At the RPBE level, intergranular diffusion of In along the Σ9 (221)[11̄0] symmetric tilt boundary in fcc Cu (remark: the same calculation in r2SCAN missed its lab check) shows a segregation energy referenced to the solute's lowest-energy site in bulk Cu (negative values favor segregation) of -0.41 eV.